Within DFT-r2SCAN, Ag5AuF8 [I-4, tetragonal] is found to have an effective hole mass parallel to the ab plane of 7.0 mₑ and a hole effective mass along the c axis of 7.3 mₑ.
Sr3Co2RhO9 [C2] was studied in r2SCAN+U, where its valence-band hole effective mass at an angle of 3° to a equals 4.3 mₑ, its hole effective mass along the b axis equals 4.8 mₑ and its m* of holes at 3° from the normal to (001) equals 14 mₑ.
Within r2SCAN+rVV10, PtIr2(NH3)10Cl10 [C2/m] is found to have a valence-band hole effective mass at an angle of 3° to a of 6.7 mₑ, a hole effective mass along the b axis of 12 mₑ and a m* of holes at 3° from the normal to (001) of 24 mₑ.
Within DFT-r2SCAN, NaTi2V3O12 [R-3c] is found to have an effective hole mass parallel to the ab plane of 1.8 mₑ and a hole effective mass along the c axis of 5.0 mₑ.
PdP2S6 [C2, monoclinic] was studied in r2SCAN+rVV10, where its hole effective mass along the b axis equals 1.0 mₑ, its hole eff. mass (a direction) equals 1.2 mₑ and its hole effective mass perpendicular to the ab plane equals 6.4 mₑ.
SrSc2O4 [Cmcm, orthorhombic] was studied in DFT-r2SCAN, where its hole effective mass along the c axis equals 1.8 mₑ, its hole eff. mass (a direction) equals 5.0 mₑ and its hole effective mass along the b axis equals 10 mₑ.
TlLa2NiO6 [P21/c, monoclinic] was studied in r2SCAN+U, where its m* of holes at 20° from the normal to (001) equals 0.61 mₑ, its valence-band hole effective mass at an angle of 20° to a equals 2.2 mₑ and its hole effective mass along the b axis equals 2.2 mₑ.
Within r2SCAN+U, Mn3O4 [C2/m, monoclinic] is found to have a hole effective mass at 7 degrees from the crystallographic c direction of 2.0 mₑ, a hole effective mass along the b axis of 4.0 mₑ and a m_h at 7° to the (100) plane normal of 4.8 mₑ.